With PBEsol on r2SCAN+rVV10 geometries, we obtain for perovskite BaTiO3 with 4 La for Ba and 4 Al for Ti in 8 formula units (one quasi-random cell, stress-free, space group Cc, pseudocubic axes a ≤ b ≤ c) (remark: this method missed its lab check) an ε∞,aa of 5.54, an ε^∞_bb of 5.54 and a c-axis electronic dielectric constant of 5.55.
Calculations on perovskite BaTiO3:Ce (1 Ce_Ti per 8 f.u.) (sp. gr. R3m, zero applied stress, pseudo-cubic basis with c ≥ b ≥ a) with DFT-LDA (remark: the same calculation in PBEsol on the r2SCAN+rVV10 structure missed its lab check) yield an ε∞,aa of 5.76, an ε^∞_bb of 5.76 and a c-axis electronic dielectric constant of 5.76.
Calculations on a (111) superlattice composed of the perovskites BaTiO3 and BaSnO3 (3/1 periodicity in cation planes, stress-free cell, space group C2, pseudocubic frame with a ≤ b ≤ c) with GGA-PBEsol (remark: the same calculation in PBEsol on the r2SCAN+rVV10 structure missed its lab check) yield an ε∞,aa of 5.88, an ε^∞_bb of 5.77 and a c-axis electronic dielectric constant of 5.77.
Calculations on (La, Sc) co-doped Ruddlesden-Popper Sr4Ti3O10 (1 La on Sr sites and 1 Sc on Ti sites per 2 formula units) (lowest-energy arrangement among those sampled, no residual stress, space group P1, a ≤ b on the ideal Ruddlesden-Popper lattice) with GGA-PBEsol (remark: the same calculation in PBEsol on the r2SCAN+rVV10 structure missed its lab check; the Ruddlesden-Popper cell can't hold tilts that may lower it) yield an ε∞,aa of 5.41, an ε^∞_bb of 5.46 and a c-axis electronic dielectric constant of 5.25.
Calculations on Mg-substituted rocksalt SrO (4 Mg_Sr per 16-f.u. cell) (single SQS, zero stress, space group P1, pseudocubic axes with a ≤ b ≤ c) with DFT-LDA (remark: the same calculation in PBEsol on the r2SCAN+rVV10 structure missed its lab check) yield an ε∞,aa of 3.82, an ε^∞_bb of 3.82 and a c-axis electronic dielectric constant of 3.83.
With DFT-LDA, we obtain for perovskite BaTiO3 with 1 La for Ba and 1 Sc for Ti in 8 formula units (one quasi-random cell, stress-free, space group R3m, pseudocubic axes a ≤ b ≤ c) (remark: the same calculation in PBEsol on the r2SCAN+rVV10 structure missed its lab check) an ε∞,aa of 6.04, an ε^∞_bb of 6.04 and a c-axis electronic dielectric constant of 6.04.
With PBEsol on r2SCAN+rVV10 geometries, we obtain for rutile TiO2 with 2 Zn for Ti and 4 Ta for Ti in 12 formula units (lowest arrangement found, stress-free, space group Cmmm, the ideal rutile cell's axes a ≤ b) (remark: this method missed its lab check) an ε∞,aa of 6.45, an ε^∞_bb of 6.45 and a c-axis electronic dielectric constant of 6.93.
With DFT-LDA, we obtain for Ca-substituted rocksalt BaO (4 Ca_Ba per 16-f.u. cell) (single SQS, zero stress, space group P1, pseudocubic axes with a ≤ b ≤ c) (remark: the same calculation in PBEsol on the r2SCAN+rVV10 structure missed its lab check) an ε∞,aa of 4.33, an ε^∞_bb of 4.35 and a c-axis electronic dielectric constant of 4.27.